First-principles data

1. ZnAsP (I212121): LDA CBM effective mass 0.20 m0
2. Sn2CaSrTe3S (Pm): PBEsol CBM effective mass 0.22 m0
3. MoSc2O6 (I-42m): PBEsol CBM effective mass 2.46 m0
4. Ga3BP4 (Pmm2): PBEsol CBM effective mass 0.39 m0
5. LuSc3GaN5 (R3m): r2SCAN CBM effective mass 0.33 m0
6. AlGaCu2Te2Se2 (C2): HLE16 CBM effective mass 0.19 m0
7. CdMgGe2P4 (I-4): LDA (remark: doubtful) CBM effective mass 0.23 m0
8. AgCuLiCsBr4 (C2): r2SCAN CBM effective mass 0.56 m0
9. Pd2NiNa2Se4 (Fmmm): r2SCAN CBM effective mass 0.41 m0
10. BaRbSb (F-43m): HSE06 CBM effective mass 0.23 m0
11. Li2ZnF4 (I4/mmm): PBEsol CBM effective mass 0.65 m0
12. AlZnPTe (R3m): PBEsol CBM effective mass 0.34 m0
13. RbKCaPbO4 (P2/m): optB88-vdW CBM effective mass 0.33 m0
14. BaSr2Pb3S6 (C2/m): r2SCAN CBM effective mass 0.31 m0
15. Ba4SSe3 (P4/mmm): r2SCAN (remark: doubtful) CBM effective mass 0.43 m0
16. Cs2TeBr3Cl3 (Cm): HSE12 (remark: doubtful) CBM effective mass 0.57 m0